compound	space group	case	theory	remark	result
rock salt MgO	-	Cu atom occupying a Mg lattice site (Cu_Mg), 1 in 16	WC	-	net μ_spin per cell 1 Bohr magnetons; highest spin moment of any atom 0.582 Bohr magnetons
SnSi3C4	P-43m, #215	Al atom occupying a Sn lattice site (Al_Sn), 1 in 8	PBE+D3(BJ)	doubtful	net μ_spin per cell 0.992 Bohr magnetons
β-BiI	-	Si atom occupying a Bi lattice site (Si_Bi) (3-fold site), 1 in 12	PBEsol+D3(BJ)	doubtful	net μ_spin per cell 0.500 Bohr magnetons; highest spin moment of any atom 0.231 Bohr magnetons
Sc3In2AlN6	P4mm, #99	neutral In vacancy defect (Vac_In) (site 2 of 2), 48-atom cell	vdW-DF2	doubtful: the moment doesn't fit the electron count, so bands are partly filled on this k-mesh	net μ_spin per cell 2.748 Bohr magnetons; highest spin moment of any atom 0.293 Bohr magnetons
BiSbS3	-	neutral Sb vacancy defect (Vac_Sb) in a sheet, 20-atom cell	DFT-r2SCAN	-	net μ_spin per cell 1 Bohr magnetons; highest spin moment of any atom 0.162 Bohr magnetons
CdHgZnS3	P3m1, #156	neutral Hg vacancy defect (Vac_Hg) (site 2 of 2), 36-atom cell	DFT-PBE	doubtful: the moment doesn't fit the electron count, so bands are partly filled on this k-mesh	net μ_spin per cell 0.876 Bohr magnetons; highest spin moment of any atom 0.115 Bohr magnetons
Na2TaNbO6	R3, #146	neutral Na vacancy defect (Vac_Na) (site 2 of 2), 40-atom cell	DFT-PBE	doubtful	net μ_spin per cell 0.122 Bohr magnetons; highest spin moment of any atom 0.009 Bohr magnetons
RbCa2AsSe	I-4m2, #119	P atom occupying a Se lattice site (P_Se), 1 in 5	DFT-r2SCAN	-	net μ_spin per cell 1 Bohr magnetons; highest spin moment of any atom 0.455 Bohr magnetons
WMoO6	P4mm, #99	neutral O vacancy defect (Vac_O) (next to 1 Mo), 32-atom cell	SCAN	doubtful	net μ_spin per cell 0.444 Bohr magnetons; highest spin moment of any atom 0.186 Bohr magnetons
InAl2P3	P3m1, #156	neutral Al on the P site (Al_P) (next to 1 Al and 3 In), 24-atom cell	DFT-PBEsol	doubtful	net μ_spin per cell 0.153 Bohr magnetons; highest spin moment of any atom 0.015 Bohr magnetons
GeSi5N8	Pm	neutral N vacancy (site 1 of 8), 28-atom cell	DFT-PBE	-	net μ_spin per cell 0.957 Bohr magnetons; highest spin moment of any atom 0.133 Bohr magnetons
Ni3Fe	I4/mmm	neutral Ni vacancy (site 2 of 2), 32-atom cell	LAK	doubtful	net μ_spin per cell 40.82 Bohr magnetons
ZnCl2	I-42d, #122	Ag atom occupying a Zn lattice site (Ag_Zn), 1 in 10	DFT-PBE	-	net μ_spin per cell 1 Bohr magnetons; highest spin moment of any atom 0.337 Bohr magnetons
In3GaTe2Se2	P3m1, #156	neutral Ga vacancy defect (Vac_Ga), 32-atom cell	r2SCAN+D3(BJ)	doubtful	net μ_spin per cell 1 Bohr magnetons
SiC	P3m1, #156	neutral Si self-interstitial (Si_i), 40-atom cell	vdW-DF-cx	doubtful	net μ_spin per cell 0.018 Bohr magnetons
SnGeSi	P3m1, #156	neutral Ge vacancy defect (Vac_Ge) (next to 3 Ge and 1 Si), 36-atom cell	DFT-r2SCAN	doubtful	net μ_spin per cell 0.444 Bohr magnetons; highest spin moment of any atom 0.055 Bohr magnetons
TiGeO4	Cmmm	neutral Ti vacancy, 24-atom cell	LAK	-	net μ_spin per cell 3.969 Bohr magnetons; highest spin moment of any atom 0.645 Bohr magnetons
Mg3MnTe4	P-4m2, #115	neutral Mg self-interstitial (Mg_i), 32-atom cell	DFT (LDA)	doubtful	net μ_spin per cell 0.210 Bohr magnetons; highest spin moment of any atom 4.250 Bohr magnetons
Mo4S5Se3	P3m1	Fe substituting for Mo (site 3 of 4), 25% Fe	rev-vdW-DF2	doubtful: the moment doesn't fit the electron count, so bands are partly filled on this k-mesh	net μ_spin per cell 1.336 Bohr magnetons; highest spin moment of any atom 1.329 Bohr magnetons
epsilon-InSe	-	Bi atom occupying a Se lattice site (Bi_Se) (site 1 of 2), 6.25% Bi	PBE+D3(BJ)	doubtful	net μ_spin per cell 0.303 Bohr magnetons; highest spin moment of any atom 0.018 Bohr magnetons
Na2MgC2O6	R-3	Pb substituting for Na, 1 in 8	DFT-PBEsol	-	net μ_spin per cell 0.998 Bohr magnetons; highest spin moment of any atom 0.215 Bohr magnetons
beta-TiCl3	-	Zr atom occupying a Ti lattice site (Zr_Ti), 1 in 6	rev-vdW-DF2	-	net μ_spin per cell 0.736 Bohr magnetons; highest spin moment of any atom 0.148 Bohr magnetons
GaAl2N3	P3m1, #156	neutral N vacancy defect (Vac_N) (next to 1 Al and 3 Ga), 24-atom cell	revPBE	doubtful	net μ_spin per cell 0.097 Bohr magnetons; highest spin moment of any atom 0.019 Bohr magnetons
HgZn3S4	P-4m2, #115	Sb atom occupying a Hg lattice site (Sb_Hg), under +1.2% of biaxial strain in the (001) plane (on the ordered crystal's own axes), 1 in 4	DFT-PBEsol	doubtful: the moment doesn't fit the electron count, so bands are partly filled on this k-mesh	net μ_spin per cell 0.773 Bohr magnetons; highest spin moment of any atom 0.138 Bohr magnetons